First-principles data

Task: estimate the r2SCAN meta-GGA result for orthorhombic Sc3Se (Cmcm, orthorhombic).
Answer: lattice constant a 3.613 Å, lattice constant b 11.02 Å, lattice constant c 8.555 Å, density 4.168 g/cm³, mean distance to the nearest neighbour 2.771 Å and mean distance from Se to its 8 nearest neighbours 2.797 Å

Task: estimate the DFT (PBEsol) result for the point defect Au_Ru (next to 3 La and 6 Mg) in trigonal MgLaRu (P31m, trigonal) (1 in 9).
Answer: density of states within about 0.4 eV of the Fermi level 0.541 states/eV per atom

Q: What does HSE06 hybrid DFT give for the neutral point defect V_Sb (site 1 of 4) in orthorhombic In6AlSb7 (Imm2, orthorhombic) (28-atom cell, from the pure elements) (remark: doubtful: it includes the strain energy of another functional's geometry)?
A: The defect formation energy is 2.75 eV.

Q: What does PET-OMat-S (machine-learned potential) give for cubic Nb4GeSe8 (F-43m, cubic) (remark: without LO-TO splitting)?
A: The top optical phonon is 283 cm-1.

Q: What does DFT (PBEsol) give for the neutral point defect Ti_Zn (next to 4 Ni and 8 Zn) in tetragonal Ti2NiZn5 (I4/mmm, tetragonal) (32-atom cell)?
A: The density of states within about 0.4 eV of the Fermi level is 0.650 states/eV per atom.

Task: estimate the HISS result for the point defect Sn_Al (next to 4 Rh and 4 Ru) in tetragonal Ru3RhAl4 (P4/mmm, tetragonal) (1 in 16) (remark: doubtful).
Answer: density of states within about 0.4 eV of the Fermi level 0.350 states/eV per atom

Q: What does AM05 give for the neutral point defect V_Ga in tetragonal SrCuGaSi2 (I-4m2, tetragonal) (25-atom cell)?
A: The density of states within about 0.4 eV of the Fermi level is 0.261 states/eV per atom.

Q: What does HSE06 hybrid DFT give for the (10-10) surface plane of hexagonal Mg3PdAl3Ge2 (P-62m, hexagonal) (5.8 Å film)?
A: The calculated band gap is 0.00 eV.